First-principles data

Calculations on an unsupported 0.25-nm-thick nanosheet with (110) faces, made of cubic Cu (copper) in Fm-3m, #225 (2 ML, T = 300 K, I ∥ [1-10]) with PBEsol on rescaled r2SCAN geometries (remark: not checked against measurements) yield a ballistic conductance per unit width of 4.71 G₀/nm, a Sharvin conductance per unit cross section GSh/A of 1.45 ×10¹⁵ S/m², a ballistic G/A as a fraction of the bulk value of 1.22 and an electrical conductivity normalized to the bulk value for the same constant relaxation time of 1.24.